Computed values

Task: estimate the r²SCAN result for Mo_Nb in a-Ni$_{60}$Nb$_{40}$ (mean over sites) (remark: this method missed its lab check; a learned potential made the glass; some hops differ from the host atom's; only 2 sites gave a value; sites were chosen for an easy hop of the host's atom).
Answer: vacancy-assisted diffusion activation energy measured from the Nb self-diffusion value (difference of migration barriers, less the binding to the vacancy) 0.55 eV